Calculated properties

polar orthorhombic HfO2 [#29], Si substitutional on Hf paired with a N substitutional on O, charge 0, spin 1/2, on the O site with 3 Hf at a mean 2.10 Å, about C1 symmetry, nucleus: O with 1 Si at 1.97 Å and 3 Hf at 2.14 to 2.30 Å, 2.64 Å from the atom with the most spin by HSE06 (remark: this charge is never the stable one; the electron may be partly the host's own) → p-projected spin magnetization within the atom's PAW sphere 0.018 electrons